regular C-C bond with added NH near the interface of SiO2 on the polar faces of 4H-SiC (model 4), 1.1 Å deep in 4H-SiC, interface 1, Si-face (0001) 4H-SiC/SiO₂ by HSE (remark: one site in one model; a lower structure may be missing; the defect moves or rebonds away from this site; not checked against measurements) => E_bind (>0 = bound) relative to free NH•, charge 0 before and after 3.37 eV, binding energy (positive if bound) relative to a free NH radical (Fermi level at mid-gap of 4H-SiC) 3.37 eV, binding energy (positive if bound) relative to a free NH radical (Fermi level at the CBM of 4H-SiC) 3.37 eV
O vacancy with added NH near the interface of amorphous SiO₂ on β-Ga₂O₃(-201), at a depth of 1.0 Å inside the β-Ga₂O₃, measured from interface 1 by r²SCAN (remark: one site in one model; not checked against measurements) => E_bind (>0 = bound) relative to free NH•, charge 0 before and after 5.71 eV, binding energy (positive if bound) relative to a free NH radical (Fermi level at mid-gap of β-Ga2O3) 5.65 eV, binding energy (positive if bound) relative to a free NH radical (Fermi level at the CBM of β-Ga2O3) 5.71 eV